DFT results

Q: What does HSE06 ΔSCF on r2SCAN geometries give for a Ga atom (neighbours O at 1.88, 1.92, 1.93, 1.94 and 1.97 Å; nearest metal Ga at 2.79 Å; 2.29 Å from the defect) at interstitial H (charge +1; as a hydroxyl; nearest metals Ga at 2.3 Å, Ga at 2.3 Å, Ga at 2.5 Å, Ga at 3.3 Å and Ga at 3.3 Å) in amorphous oxide of Ga and Zn in the atomic ratio 5:1 (remark: not checked against measurements; a learned potential made the glass; without the cell's charged background, about 0.2 eV higher per unit of positive charge)?
A: The Ga 2p core-level binding energy shift relative to the Ga average in the defect-free film is 0.38 eV.

Q: What does LAK ΔSCF on r2SCAN geometries give for a Ga atom (neighbours O at 1.84, 1.86, 1.86 and 1.89 Å; nearest metal Ga at 3.02 Å) in amorphous oxide of In and Ga in the atomic ratio 2:1 (pristine, quenched model 8) (remark: not checked against measurements; a learned potential made the glass)?
A: The Ga 2p core-level binding energy shift relative to the Ga average in the defect-free film is 0.12 eV.

Task: estimate the LAK ΔSCF on r2SCAN geometries result for a Ga atom (with a share of the trapped electrons; neighbours O at 1.89, 1.91, 2.05 and 2.10 Å; nearest metal In at 3.05 Å; 1.62 Å from the defect) at an O vacancy (charge 0; the missing O was bonded to 3 In and 1 Ga; nearest metals Ga at 1.6 Å, In at 2.0 Å, In at 2.3 Å, In at 2.7 Å and Ga at 3.4 Å) in amorphous In-Ga oxide (In:Ga = 3:1) (remark: not checked against measurements; a learned potential made the glass; it may ionize in a larger cell).
Answer: Ga 2p core-level binding energy shift relative to the Ga average in the defect-free film -0.60 eV

Q: What does LAK ΔSCF on r2SCAN geometries give for a Ga atom (neighbours O at 1.80, 1.87, 1.89 and 1.89 Å; nearest metal Zn at 2.96 Å; 3.85 Å from the defect) at interstitial H (charge +1; as a hydroxyl; nearest metals Zn at 2.4 Å, Zn at 2.5 Å, Ga at 2.6 Å, Zn at 2.7 Å and Ga at 3.4 Å) in amorphous Ga-Zn oxide (Ga:Zn = 1:2) (remark: not checked against measurements; a learned potential made the glass; includes a lasting rearrangement of the glass; without the cell's charged background, about 0.2 eV higher per unit of positive charge)?
A: The Ga 2p core-level binding energy shift relative to the Ga average in the defect-free film is -0.04 eV.

Task: estimate the LAK ΔSCF on r2SCAN geometries result for a Ga atom (with a share of the trapped electrons; neighbours O at 1.89, 1.90 and 1.94 Å; nearest metal In at 2.66 Å; 1.97 Å from the defect) at an O vacancy holding one H (charge -1; as H on metal; the missing O was bonded to 1 In and 2 Ga; nearest metals Ga at 2.0 Å, Ga at 2.2 Å, In at 2.3 Å, In at 2.8 Å and In at 3.5 Å) in amorphous oxide of In and Ga in the atomic ratio 1:1 (remark: not checked against measurements; a learned potential made the glass; metals trap two of the electrons, and in HSE06 such forms are almost never as stable as charge +1; includes a lasting rearrangement of the glass; without the cell's charged background, about 0.2 eV higher per unit of positive charge).
Answer: Ga 2p core-level binding energy shift relative to the Ga average in the defect-free film -0.63 eV

Q: What does LAK ΔSCF on r2SCAN geometries give for a Ga atom (with a share of the trapped electrons; neighbours O at 1.87, 1.90 and 1.94 Å; nearest metal Ga at 2.44 Å; 1.76 Å from the defect) at an O vacancy (charge 0; the missing O was bonded to 1 In and 2 Ga; nearest metals Ga at 1.7 Å, Ga at 1.8 Å, In at 2.6 Å, In at 3.2 Å and Zn at 3.5 Å) in amorphous oxide with a metal composition of In:Ga:Zn = 2:3:1 (remark: not checked against measurements; a learned potential made the glass)?
A: The Ga 2p core-level binding energy shift relative to the Ga average in the defect-free film is -0.42 eV.

Task: estimate the r2SCAN ΔSCF result for an Os_Ga center in CuAu-type In0.5Ga0.5As (In and Ga in alternate (001) planes (the real alloy is mostly random), charge +1, atom: Ga with 4 As at 2.47 to 2.54 Å, 4.1 Å from the defect) (remark: such values missed their lab check, which had only other elements; one k-point can split like atoms by about 0.3 eV).
Answer: Ga 2p core-level shift relative to the perfect crystal 0.12 eV, initial-state component of the gallium 2p XPS chemical shift, referenced to the defect-free host 0.17 eV and screening contribution to the Ga 2p binding-energy shift with respect to the pristine crystal -0.05 eV

Task: estimate the r2SCAN ΔSCF result for a Ga atom (with a share of the trapped electrons; neighbours O at 1.87, 1.89 and 1.97 Å; nearest metal Ga at 2.43 Å; 3.09 Å from the defect) at interstitial H (charge -1; as a hydroxyl; nearest metals Ga at 2.5 Å, Ga at 2.5 Å, Ga at 2.6 Å, Ga at 3.0 Å and Ga at 3.1 Å) in amorphous oxide of Ga and Zn in the atomic ratio 2:1 (remark: not checked against measurements; a learned potential made the glass; metals trap two of the electrons; includes a lasting rearrangement of the glass; without the cell's charged background, about 0.2 eV higher per unit of positive charge).
Answer: Ga 2p core-level binding energy shift relative to the Ga average in the defect-free film -0.35 eV

Q: What does HSE06 ΔSCF on r2SCAN geometries give for a Ga atom (neighbours O at 1.78, 1.85 and 1.95 Å; H at 1.53 Å; nearest metal Ga at 3.17 Å; 1.53 Å from the defect) at an O vacancy holding two H (charge 0; as two H on metals; the missing O was bonded to 1 In and 2 Ga; nearest metals Ga at 1.6 Å, Ga at 2.1 Å, In at 2.4 Å, Ga at 3.2 Å and Ga at 3.6 Å) in amorphous oxide of In and Ga in the atomic ratio 1:5 (remark: not checked against measurements; a learned potential made the glass)?
A: The Ga 2p core-level binding energy shift relative to the Ga average in the defect-free film is -0.90 eV.

Q: What does PBEsol ΔSCF on HSE06 geometries give for a Ga atom (bonded to 1 H at 1.66 Å, 3 N at 1.97 to 2.04 Å and 1 O at 2.01 Å; bonded to the added H; 0.8 Å into the Al0.25Ga0.75N from the interface at the Ga face (0001) of Al0.25Ga0.75N) at interstitial H (charge -1; 0.3 Å into the amorphous Al2O3 from the interface at the Ga face (0001) of Al0.25Ga0.75N) in a stack of Al2O3 on Al0.25Ga0.75N(0001) (remark: atoms' shifts narrowly missed their lab check; one small model of the interface; the glass has partly ordered)?
A: The Ga 2p core-level shift relative to the same atom in the defect-free structure is -0.79 eV, the initial-state part of the defect-induced Ga 2p BE shift (same atom, with vs. without the defect) is -0.73 eV and the final-state contribution to the Ga 2p core-level shift relative to the same atom without the defect is -0.06 eV.

Q: What does HSE06 ΔSCF on r2SCAN geometries give for a Ga atom (with a share of the trapped electrons; neighbours O at 1.88, 1.89 and 1.89 Å; nearest metal In at 2.75 Å; 1.5 Å from the defect) at an O vacancy (charge 0; the missing O was bonded to 2 In and 1 Ga; nearest metals Ga at 1.5 Å, In at 1.6 Å, In at 2.3 Å, In at 3.2 Å and In at 3.5 Å) in amorphous In-Ga-Zn oxide (In:Ga:Zn = 10:1:1) (remark: not checked against measurements; a learned potential made the glass)?
A: The Ga 2p core-level binding energy shift relative to the Ga average in the defect-free film is 0.07 eV.

Q: What does HSE06 ΔSCF give for a Ga atom (bonded to 3 N at 2.01 to 2.03 Å; 1.8 Å from the defect's centre; 5.8 Å into the Al0.25Ga0.75N from the interface at the metal face (0001) of Al0.25Ga0.75N) at an N vacancy (charge 0; spin moment 1 μB; 5.8 Å into the Al0.25Ga0.75N from the interface at the N face (000-1) of Al0.25Ga0.75N) in a stack of Si3N4 on the polar faces of Al0.25Ga0.75N (remark: atoms' shifts narrowly missed their lab check; one small model of the interface; the mean of any spin-split line)?
A: The Ga 2p core-level shift relative to the same atom in the defect-free structure is -0.76 eV.

Q: What does r2SCAN ΔSCF give for the Ga_Ge-v_O associate in argutite (germanium dioxide) (charge -1, atom: Ga with 5 O at 1.87 to 1.91 Å, part of the defect) (remark: such values missed their lab check, which had only other elements)?
A: The Ga 2p XPS chemical shift vs. Ga on the Ge site (q = -1) is 0.34 eV, the initial-state term of ΔE_B(Ga 2p) (reference: Ga on the Ge site, defect charge -1) is 0.53 eV and the final-state contribution to the Ga 2p core-level shift relative to Ga on the Ge site in charge state -1 is -0.19 eV.

Task: estimate the r2SCAN ΔSCF result for the P_N-Be_i associate in wurtzite gallium nitride (charge +2, atom: Ga with 3 N at 1.89 to 2.03 Å, 1 P at 2.20 Å and 1 Be at 2.59 Å, 2.2 Å from the defect) (remark: such values missed their lab check, which had only other elements).
Answer: Ga 2p core-level shift relative to the perfect crystal 0.86 eV, initial-state component of the gallium 2p XPS chemical shift, referenced to the defect-free host 1.13 eV and screening contribution to the Ga 2p binding-energy shift with respect to the pristine crystal -0.27 eV

Q: What does r2SCAN ΔSCF give for a Ga atom (neighbours O at 1.80, 1.84 and 1.92 Å; H at 1.59 Å; nearest metal Ga at 2.79 Å; 1.59 Å from the defect) at an O vacancy holding one H (charge -1; as H on metal; the missing O was bonded to 1 In and 2 Ga; nearest metals Ga at 1.9 Å, In at 2.0 Å, Ga at 2.5 Å, Zn at 2.7 Å and In at 3.1 Å) in amorphous oxide with a metal composition of In:Ga:Zn = 1:2:1 (remark: not checked against measurements; a learned potential made the glass; metals trap two of the electrons, and in HSE06 such forms are almost never as stable as charge +1; includes a lasting rearrangement of the glass; without the cell's charged background, about 0.2 eV higher per unit of positive charge)?
A: The Ga 2p core-level binding energy shift relative to the Ga average in the defect-free film is 0.13 eV.

Q: What does r2SCAN ΔSCF give for a Ga atom (neighbours O at 1.86, 1.87, 1.91 and 2.19 Å; H at 1.66 Å; nearest metal Zn at 3.03 Å; 1.66 Å from the defect) at an O vacancy holding one H (charge -1; as H on metal; the missing O was bonded to 2 In and 1 Zn; nearest metals In at 1.8 Å, In at 1.9 Å, Zn at 2.2 Å, Ga at 2.8 Å and Ga at 3.0 Å) in InGaZnO4 (amorphous) (remark: not checked against measurements; a learned potential made the glass; the structure isn't a minimum in HSE06; it may ionize in a larger cell; metals trap two of the electrons, and in HSE06 such forms are almost never as stable as charge +1; without the cell's charged background, about 0.2 eV higher per unit of positive charge)?
A: The Ga 2p core-level binding energy shift relative to the Ga average in the defect-free film is -0.08 eV.